Computed values

[sX-LDA] Hg2SeTe in I-42m (remark: doubtful: it includes the strain energy of another functional's geometry): relative energy vs. the P4̄m2 ordering with 33% heteroatomic pairs = -0.662 meV per atom